Calculated properties

Task: estimate the r2SCAN+U result for Na6Cu9(PO4)8 (P-1, triclinic).
Answer: E_f -2.00 eV per atom

Q: What does r2SCAN+rVV10 give for Pb2SnO4 (P42/mbc)?
A: The E_f is -1.58 eV per atom.